crystal & space group & theory & result \\
\hline
ZnInTlSiTe$_{4}$ & I222, No. 23 & BEEF-vdW & hole conductivity effective mass (directional harmonic mean) 0.550 m_e; frequency of the highest optical mode at Γ in the computed cell 329.5 cm-1 \\
GeSi$_{2}$ & Imma, No. 74 & hybrid DFT (HSE06) & calculated bandgap 1.05 eV \\
AgTmSe$_{2}$ & P-42$_{1}$m, No. 113 & MACE-MPA-0 (machine-learned potential) & elastic stiffness c44 25.88 GPa; ν (Hill average) 0.268; polycrystalline longitudinal sound velocity 3.361 km s⁻¹; v$_{t}$ (polycrystal) 1.893 km s⁻¹; θ$_{D}$ from elastic constants 217.2 K \\
ZnAu$_{3}$Ag$_{2}$ & P4/mmm, No. 123 & PET-OMat-S (machine-learned potential) & mean atomic volume 17.3 Å^3/atom \\